Relaxed structures from a DFT study of Al on In's site at the In core of the 90° Shockley partial in InP (F-43m)

They can include metastable forms and reference structures, such as a clean host or a free molecule. Learned potentials proposed many of the starting structures, and made any amorphous part.

The defect in the dipole's cell (AlIn287P288), relaxed in r2SCAN:
576
Lattice="20.4103 -20.5032 0.021 22.9027 20.5032 -0.0398 0 0 16.707" pbc="T T T"
P 11.417 -10.664 0.022
P 21.137 -7.261 0.001
P 28.302 -7.268 0.001
In 8.953 -6.358 0.016
In 23.546 -6.399 -0.001
In 30.704 -6.441 0.023
P 30.782 -3.873 0.01
P 37.691 -3.935 -0.001
P 8.855 -3.803 0.015
P 23.695 -3.837 -0.005
In 3.962 -2.977 0.007
In 18.931 -2.983 -0.004
In 1.106 0.428 0.003
In 8.185 0.408 0.039
P 36.877 2.937 -0.007
P 22.068 2.99 -0.012
In 17.339 3.9 0.014
In 24.485 3.866 -0.014
P 17.44 6.443 0.004
P 24.599 6.421 -0.007
P 31.883 6.362 0.039
In 12.671 7.204 -0.004
In 19.83 7.281 -0.004
In 27.02 7.268 0
In 34.307 7.256 -0.007
P 12.656 9.753 -0.002
P 19.84 9.831 0.003
P 27.054 9.829 -0.006
In 15.04 10.615 0.033
In 22.235 10.693 -0.009
In 29.473 10.689 0.008
P 22.182 13.251 -0.015
P 29.442 13.252 -0.014
In 17.389 14.019 -0.003
In 24.586 14.106 -0.021
In 19.636 17.492 -0.031
P 3.53 -0.44 0.067
P 14.935 3.169 0.099
In 31.866 3.782 0.113
P 15.005 13.164 0.089
In 14.548 0.622 0.208
In 33.184 -3.092 0.288
P 33.931 -0.619 0.902
In 12.066 0.63 1.469
P 36.004 -0.631 1.743
P 12.755 -3.712 1.93
In 12.673 -6.291 2.03
P 30.051 -0.502 2.006
In 25.389 0.446 1.99
In 40.845 0.449 2.039
P 11.583 3.118 2.01
In 6.764 3.895 2.033
Al 13.799 3.939 2.042
In 9.066 7.277 2.03
In 23.221 17.509 2.049
P 22.838 20.057 2.046
P 17.625 -17.505 2.089
In 20.037 -16.646 2.094
P 19.912 -14.092 2.092
P 27.083 -14.061 2.066
In 15.031 -13.262 2.098
In 22.32 -13.24 2.091
P 15.036 -10.682 2.093
P 22.285 -10.683 2.088
P 29.448 -10.684 2.077
In 31.861 -9.914 2.088
In 10.216 -9.758 2.116
In 17.463 -9.819 2.094
In 24.685 -9.822 2.088
P 31.846 -7.373 2.093
P 17.516 -7.251 2.099
P 24.72 -7.267 2.086
P 10.232 -7.172 2.102
In 19.944 -6.402 2.092
In 27.12 -6.425 2.085
P 27.227 -3.865 2.076
P 5.221 -3.815 2.107
P 20.1 -3.842 2.096
In 36.513 -3.145 2.102
In 22.524 -2.967 2.079
In 29.624 -3.044 2.094
In 7.644 -2.913 2.141
In 15.28 -2.917 2.059
P 15.91 -0.432 2.115
P 22.949 -0.427 2.057
In 4.781 0.431 2.132
In 18.284 0.426 2.107
P 4.399 2.978 2.071
P 18.505 2.982 2.081
P 25.706 2.994 2.062
In 35.544 3.723 2.08
In 28.161 3.825 2.072
In 20.895 3.854 2.082
P 13.843 6.318 2.083
P 35.508 6.321 2.069
P 21.005 6.411 2.085
P 28.243 6.393 2.082
In 16.22 7.226 2.091
In 30.677 7.243 2.132
In 23.404 7.28 2.084
P 16.232 9.777 2.114
P 23.436 9.84 2.082
P 30.707 9.824 2.096
In 18.622 10.644 2.093
In 25.847 10.699 2.082
P 18.579 13.201 2.094
P 25.811 13.26 2.072
In 20.964 14.079 2.076
In 28.228 14.129 2.077
P 20.834 16.637 2.058
In 34.224 -6.548 2.222
P 7.234 -0.376 2.255
P 33.033 2.884 2.251
P 34.165 -4.008 2.409
In 32.353 0.415 2.651
P 12.314 -0.406 3.849
In 28.831 0.427 4.038
In 37.084 0.427 3.992
P 14.854 3.036 3.999
In 11.643 -2.873 4.085
P 26.447 -0.44 4.13
P 39.562 -0.438 4.057
P 36.849 2.971 4.149
P 7.912 3.106 4.128
In 17.273 3.834 4.138
In 39.289 3.841 4.131
In 10.31 3.936 4.086
P 10.258 6.478 4.118
In 12.667 7.246 4.144
P 24.435 16.649 4.142
In 19.636 17.524 4.133
P 21.231 -17.517 4.181
In 23.633 -16.66 4.183
P 16.276 -14.102 4.18
P 23.507 -14.106 4.179
In 25.903 -13.252 4.172
In 18.697 -13.244 4.179
P 11.421 -10.676 4.195
P 18.676 -10.683 4.178
P 25.853 -10.7 4.174
In 28.251 -9.876 4.169
In 13.834 -9.762 4.173
In 21.091 -9.83 4.177
P 21.14 -7.271 4.175
P 28.248 -7.334 4.174
P 13.861 -7.177 4.151
In 30.662 -6.602 4.187
In 16.311 -6.357 4.183
In 23.545 -6.403 4.172
In 9.031 -6.232 4.194
P 30.642 -4.077 4.166
P 37.702 -3.908 4.204
P 16.432 -3.794 4.189
P 23.687 -3.846 4.167
P 9.066 -3.627 4.198
In 3.937 -2.989 4.185
In 18.901 -2.963 4.178
In 26.092 -2.987 4.162
P 3.535 -0.446 4.176
P 19.365 -0.433 4.235
In 1.132 0.434 4.151
In 14.702 0.447 4.165
In 21.794 0.437 4.176
P 29.356 2.947 4.184
P 22.083 2.988 4.164
In 24.501 3.857 4.155
P 17.406 6.39 4.178
P 24.616 6.42 4.164
P 31.879 6.353 4.244
In 19.8 7.248 4.171
In 34.31 7.241 4.164
In 27.035 7.282 4.166
P 12.649 9.792 4.162
P 19.826 9.804 4.176
P 27.08 9.851 4.165
In 15.049 10.603 4.209
In 22.22 10.676 4.17
In 29.502 10.736 4.175
P 22.173 13.234 4.163
P 29.51 13.317 4.159
In 17.392 14.038 4.187
In 24.575 14.094 4.157
In 31.849 3.774 4.333
P 15.025 13.143 4.263
In 8.361 0.582 4.382
In 32.927 -3.13 4.488
P 32.254 -0.639 5.128
In 10.843 0.587 5.656
P 30.175 -0.636 5.949
P 36.121 -0.503 6.137
In 40.818 0.434 6.147
In 29.584 -3.131 6.239
In 25.36 0.46 6.247
P 11.434 3.035 6.173
P 18.456 2.984 6.234
In 20.868 3.84 6.239
In 6.778 3.883 6.244
In 13.82 3.859 6.182
In 28.127 3.855 6.246
P 13.837 6.413 6.237
In 9.069 7.271 6.219
P 25.802 13.243 6.243
In 20.971 14.094 6.248
In 28.216 14.107 6.241
P 20.832 16.653 6.226
In 23.221 17.524 6.227
P 22.848 20.074 6.194
P 17.601 -17.516 6.262
In 20.021 -16.659 6.267
P 19.902 -14.101 6.271
P 27.086 -14.07 6.272
In 22.312 -13.25 6.269
In 15.072 -13.218 6.269
P 15.053 -10.651 6.257
P 22.277 -10.691 6.268
P 29.452 -10.685 6.258
In 31.861 -9.901 6.277
In 10.218 -9.762 6.282
In 17.479 -9.808 6.265
In 24.677 -9.831 6.26
P 31.848 -7.356 6.295
P 24.706 -7.276 6.264
P 10.232 -7.175 6.279
P 17.529 -7.248 6.257
In 27.109 -6.453 6.265
In 19.954 -6.401 6.262
In 12.672 -6.291 6.262
P 27.191 -3.898 6.262
P 5.201 -3.844 6.263
P 20.106 -3.846 6.256
P 12.74 -3.706 6.267
In 36.505 -3.052 6.275
In 22.529 -2.976 6.258
In 7.613 -2.919 6.264
In 15.243 -2.888 6.29
P 6.99 -0.432 6.316
P 22.955 -0.437 6.263
In 4.623 0.426 6.297
In 18.113 0.438 6.301
P 4.397 2.985 6.253
P 25.687 3.005 6.254
In 35.637 3.847 6.279
P 20.997 6.4 6.256
P 28.233 6.415 6.263
P 35.557 6.407 6.255
In 16.23 7.243 6.269
In 23.4 7.266 6.25
In 30.663 7.269 6.307
P 16.242 9.793 6.297
P 23.432 9.826 6.255
P 30.702 9.842 6.271
In 18.634 10.646 6.265
In 25.843 10.683 6.252
P 18.593 13.198 6.266
In 34.236 -6.538 6.366
P 15.644 -0.344 6.392
P 33.217 2.94 6.432
P 34.19 -3.992 6.485
In 33.842 0.464 6.822
P 10.573 -0.435 8.032
In 29.129 0.433 8.193
In 37.359 0.405 8.17
In 25.898 -13.206 8.345
P 25.875 -10.655 8.348
In 28.28 -9.825 8.345
P 13.893 -7.222 8.327
In 16.332 -6.38 8.347
P 16.478 -3.824 8.338
In 18.927 -2.979 8.348
In 26.102 -2.961 8.344
In 11.269 -2.901 8.26
P 39.745 -0.452 8.281
P 19.358 -0.445 8.339
P 26.643 -0.433 8.261
In 21.762 0.444 8.327
P 36.878 2.938 8.347
P 7.938 2.982 8.322
P 22.057 2.993 8.335
P 29.389 2.975 8.313
P 14.992 3.114 8.312
In 10.299 3.892 8.274
In 17.369 3.9 8.343
In 24.477 3.866 8.337
In 39.294 3.856 8.325
P 10.256 6.439 8.301
P 24.597 6.421 8.346
In 12.658 7.243 8.325
In 19.832 7.282 8.348
In 34.307 7.256 8.347
P 12.65 9.785 8.338
P 27.053 9.828 8.348
In 22.237 10.694 8.344
P 29.44 13.249 8.339
P 22.183 13.252 8.338
In 17.391 14.024 8.349
In 24.587 14.106 8.332
P 24.454 16.663 8.315
In 19.638 17.494 8.322
P 21.225 -17.518 8.356
In 23.626 -16.658 8.357
P 16.28 -14.088 8.362
P 23.513 -14.099 8.356
In 18.702 -13.233 8.362
P 11.417 -10.664 8.376
P 18.674 -10.671 8.359
In 13.843 -9.792 8.352
In 21.091 -9.821 8.357
P 21.137 -7.26 8.357
P 28.304 -7.269 8.354
In 8.951 -6.363 8.369
In 23.547 -6.399 8.354
In 30.706 -6.444 8.372
P 30.784 -3.875 8.361
P 37.692 -3.93 8.352
P 8.851 -3.809 8.368
P 23.695 -3.837 8.35
In 3.964 -2.976 8.36
P 3.532 -0.439 8.42
In 1.108 0.429 8.356
In 8.184 0.407 8.39
P 17.442 6.443 8.357
P 31.883 6.362 8.393
In 27.018 7.267 8.353
P 19.842 9.833 8.356
In 15.042 10.622 8.385
In 29.472 10.687 8.361
P 15.006 13.172 8.441
In 14.541 0.602 8.541
In 31.864 3.782 8.467
In 33.184 -3.092 8.641
P 33.932 -0.619 9.255
In 12.056 0.595 9.819
P 36.004 -0.629 10.096
P 12.752 -3.714 10.282
In 25.385 0.447 10.343
P 17.628 -17.503 10.443
In 20.042 -16.645 10.448
P 19.914 -14.091 10.446
P 27.084 -14.062 10.42
In 22.323 -13.241 10.444
P 15.036 -10.68 10.447
P 22.288 -10.684 10.441
P 29.45 -10.683 10.43
In 31.86 -9.906 10.441
In 17.462 -9.814 10.448
In 24.688 -9.824 10.441
P 31.846 -7.367 10.447
P 24.722 -7.268 10.439
In 19.942 -6.399 10.445
In 27.123 -6.426 10.438
In 12.672 -6.292 10.384
P 27.229 -3.867 10.429
P 20.096 -3.837 10.449
In 22.521 -2.965 10.433
In 29.626 -3.049 10.448
In 15.277 -2.917 10.411
P 30.052 -0.505 10.36
P 22.943 -0.424 10.41
In 40.847 0.451 10.393
P 4.395 2.978 10.424
P 11.428 3.038 10.367
P 18.499 2.986 10.434
P 25.698 2.995 10.415
In 35.544 3.724 10.434
In 28.156 3.824 10.426
In 6.76 3.895 10.385
In 13.789 3.94 10.399
In 20.892 3.855 10.435
P 35.508 6.321 10.423
P 21.004 6.412 10.438
P 28.241 6.392 10.435
P 13.843 6.474 10.434
In 9.067 7.277 10.383
In 16.247 7.262 10.445
In 23.404 7.281 10.438
P 23.437 9.841 10.436
P 30.706 9.823 10.45
In 18.636 10.662 10.446
In 25.847 10.699 10.435
P 18.585 13.215 10.447
P 25.812 13.261 10.425
In 20.971 14.087 10.429
In 28.228 14.13 10.43
P 20.837 16.643 10.411
In 23.225 17.513 10.403
P 22.84 20.06 10.4
In 15.031 -13.26 10.452
In 10.215 -9.759 10.47
P 10.231 -7.173 10.456
P 17.513 -7.245 10.452
P 5.221 -3.814 10.46
In 36.514 -3.143 10.456
In 7.646 -2.912 10.495
P 15.902 -0.43 10.466
In 4.784 0.432 10.486
In 18.276 0.429 10.459
In 30.675 7.242 10.486
P 16.247 9.808 10.468
In 34.226 -6.544 10.575
P 7.237 -0.375 10.608
P 33.033 2.884 10.604
P 34.166 -4.005 10.763
In 32.353 0.414 11.004
P 12.32 -0.415 12.211
In 37.084 0.428 12.346
In 11.644 -2.88 12.443
P 39.563 -0.436 12.41
In 28.831 0.425 12.39
P 21.235 -17.516 12.536
In 23.639 -16.66 12.542
P 16.277 -14.101 12.533
P 23.509 -14.106 12.534
In 25.905 -13.254 12.528
In 18.698 -13.242 12.532
P 11.421 -10.675 12.549
P 18.676 -10.681 12.529
P 25.856 -10.702 12.529
In 28.254 -9.876 12.524
In 13.834 -9.76 12.526
In 21.091 -9.829 12.529
P 21.139 -7.27 12.526
P 28.25 -7.334 12.529
P 13.86 -7.175 12.507
In 30.665 -6.606 12.546
In 16.309 -6.352 12.538
In 23.545 -6.403 12.524
In 9.03 -6.233 12.548
P 30.644 -4.079 12.522
P 16.426 -3.786 12.548
P 23.686 -3.846 12.518
In 3.938 -2.987 12.539
In 18.897 -2.959 12.532
In 26.092 -2.987 12.514
P 3.538 -0.445 12.53
P 26.445 -0.44 12.481
In 1.135 0.436 12.505
In 14.715 0.409 12.547
In 21.79 0.44 12.53
P 29.354 2.946 12.535
P 14.916 2.981 12.492
P 22.072 2.992 12.524
P 36.85 2.972 12.503
P 7.881 3.105 12.497
In 17.306 3.832 12.517
In 39.291 3.842 12.484
In 10.272 3.938 12.467
In 24.493 3.858 12.51
P 17.409 6.391 12.532
P 24.614 6.42 12.518
P 10.259 6.479 12.473
In 34.31 7.241 12.518
In 12.656 7.282 12.523
In 19.803 7.25 12.526
In 27.033 7.282 12.52
P 12.643 9.822 12.529
P 19.829 9.807 12.53
P 27.08 9.851 12.519
In 22.223 10.678 12.524
In 29.502 10.735 12.529
P 22.174 13.236 12.517
P 29.509 13.317 12.513
In 17.393 14.042 12.542
In 24.576 14.095 12.511
P 24.437 16.65 12.496
In 19.637 17.527 12.487
P 37.703 -3.904 12.558
P 9.065 -3.627 12.553
P 19.36 -0.428 12.588
P 31.879 6.353 12.597
In 15.051 10.611 12.564
P 15.027 13.151 12.618
In 8.362 0.587 12.737
In 31.848 3.774 12.686
In 32.928 -3.13 12.843
P 32.254 -0.639 13.481
In 10.846 0.589 14.012
P 30.175 -0.636 14.302
P 36.121 -0.503 14.49
In 40.818 0.434 14.501
P 11.436 3.037 14.531
P 22.848 20.074 14.547
P 17.602 -17.515 14.616
In 20.022 -16.659 14.621
P 19.902 -14.101 14.623
P 27.086 -14.069 14.63
In 22.312 -13.25 14.622
In 15.072 -13.218 14.622
P 15.053 -10.651 14.61
P 22.277 -10.691 14.62
P 29.451 -10.684 14.616
In 10.218 -9.761 14.636
In 17.479 -9.808 14.617
In 24.677 -9.831 14.612
P 24.706 -7.276 14.616
P 10.232 -7.175 14.633
P 17.529 -7.248 14.609
In 27.109 -6.453 14.618
In 19.954 -6.401 14.614
In 12.671 -6.29 14.62
P 27.191 -3.898 14.614
P 5.201 -3.843 14.618
P 20.105 -3.845 14.607
P 12.739 -3.705 14.628
In 29.584 -3.131 14.593
In 36.505 -3.052 14.63
In 22.529 -2.975 14.61
In 7.613 -2.918 14.619
P 22.955 -0.437 14.614
In 25.36 0.46 14.599
P 4.397 2.985 14.617
P 18.456 2.984 14.625
P 25.687 3.005 14.606
In 20.869 3.841 14.611
In 35.637 3.846 14.632
In 6.778 3.884 14.623
In 13.824 3.856 14.614
In 28.127 3.856 14.597
P 13.839 6.411 14.594
P 20.997 6.401 14.613
P 28.233 6.415 14.616
P 35.557 6.407 14.608
In 16.231 7.244 14.623
In 9.07 7.272 14.576
In 23.401 7.267 14.605
P 16.242 9.793 14.65
P 23.432 9.827 14.61
P 30.702 9.843 14.624
In 18.634 10.646 14.619
In 25.844 10.683 14.607
P 18.593 13.198 14.619
P 25.802 13.243 14.598
In 20.971 14.094 14.602
In 28.217 14.107 14.595
P 20.832 16.654 14.579
In 23.221 17.524 14.581
In 31.861 -9.902 14.654
P 31.848 -7.357 14.659
In 34.236 -6.538 14.722
In 15.244 -2.892 14.662
P 6.993 -0.43 14.673
In 4.625 0.426 14.654
In 18.12 0.437 14.663
In 30.663 7.269 14.661
P 34.19 -3.992 14.84
P 15.655 -0.351 14.779
P 33.218 2.94 14.785
In 33.842 0.463 15.176
P 10.581 -0.415 16.399
In 29.129 0.434 16.545
In 37.358 0.404 16.523
In 11.272 -2.886 16.621
P 39.744 -0.454 16.634
P 26.643 -0.433 16.613
In 10.332 3.894 16.648
P 21.221 -17.52 16.711
In 23.621 -16.658 16.716
P 16.279 -14.089 16.715
P 23.511 -14.098 16.711
In 18.701 -13.234 16.714
In 25.896 -13.203 16.7
P 18.674 -10.673 16.711
P 25.872 -10.653 16.703
In 13.843 -9.794 16.706
In 21.09 -9.821 16.709
In 28.277 -9.824 16.7
P 13.894 -7.224 16.682
In 16.334 -6.387 16.703
P 16.484 -3.833 16.699
In 26.102 -2.961 16.696
P 19.366 -0.45 16.697
In 21.769 0.442 16.682
P 7.966 2.985 16.692
P 29.39 2.976 16.664
In 39.292 3.855 16.678
P 10.256 6.44 16.656
P 24.453 16.662 16.669
